Computed values

compound, symmetry, system, method, remark, result, measured
Li2CaI4, "C2/m, #12", -, r2SCAN, -, formation energy -1.7 eV per atom, -
MgNbOsGa, "F-43m, #216", -, r2SCAN, -, lattice constant a 6.272 Å; density 10.15 g/cm³; mean distance to the nearest neighbour 2.716 Å; shortest distance between two atoms 2.716 Å, -
ferrous pyrophosphate (Fe2P2O7), -, "(010) slab, t ≈ 12 Å, outermost Fe atoms replaced with Sn", HISS, -, largest spin moment on one atom 3.619 μB, -
hexagonal tungsten carbide, -, "In(W) center, 1/18 substitution", r2SCAN, -, density of states within about 0.4 eV of the Fermi level 0.207 states/eV per atom, -
ordered KNaS0.5Se0.5, "P4mm, #99", "I(S) center, 1/4 substitution", HSE06, doubtful: it includes the strain energy of another functional's geometry, substitution energy 1.6 eV, -
alpha-ferric oxide, -, "(11-20) surface, film thickness 7.0 Å", r2SCAN, -, mean distance to the nearest neighbour 1.878 Å; distance between the film's outermost nuclei 7.108 Å; shortest distance between two atoms 1.789 Å, -
TlHBr2, I4/mcm, -, SevenNet-0 (machine-learned potential), -, formation energy -0.7 eV per atom, -
SrMgAl3, "I-4m2, #119", "Al(i)^0 center, 45-atom host supercell", r2SCAN, -, largest shift of a host atom 0.806 Å, -
BaNiAuP, "P4/nmm, #129", "(100) surface, film thickness 5.8 Å", r2SCAN, -, work function 3.0 eV, -
CaCuSn, "P-62m, #189", "(10-10) surface, film thickness 19.1 Å", vdW-DF3-opt2, -, work function 3.3 eV, -
Ni2Sn3, "R-3c, #167", -, LDA, doubtful: the cell is unstable against strain in DFT, shear modulus (Hill average) 16.50 GPa; Young's modulus (Hill average) 47.06 GPa; elastic constant C11 112.2 GPa; elastic constant C12 106.7 GPa; elastic constant C13 94.84 GPa; elastic constant C33 137.0 GPa, -
La2In2Zn2TeSe5, Pm, -, r2SCAN, -, formation energy -1.2 eV per atom, -
PdPtNi4B2, "Amm2, #38", -, r2SCAN+rVV10, -, density of states within about 0.4 eV of the Fermi level 0.708 states/eV per atom, -
potassium hexafluoroiridate(V) (KIrF6), "R-3m, #166", -, r2SCAN+rVV10, doubtful: it includes the strain energy of another functional's geometry, formation energy -2.1 eV per atom, -
GeSeTe, Pmm2, -, r2SCAN+D3(BJ), -, lattice constant a 3.703 Å; lattice constant b 3.933 Å; lattice constant c 5.897 Å; density 5.398 g/cm³; mean distance to the nearest neighbour 2.472 Å; mean spacing of the layers 5.897 Å, GeSeTe (β): density 5.2 g/cm³ (after shock compression)
ordered Mg0.2Cd0.8Se, "I-4, #82", "(100) surface, film thickness 14.4 Å", HISS, -, ionization potential 6.4 eV, -